Calculated properties

Within DFT-r2SCAN, t-HfO₂ (P42/nmc) (epitaxially strained to the (111) plane of the polar phase at +1% biaxial strain, in its own lowest-energy orientation) (remark: the same calculation in r2SCAN+rVV10 missed its lab check) is found to have an energy relative to the polar orthorhombic Pca2_1 film of 78.3 meV per formula unit.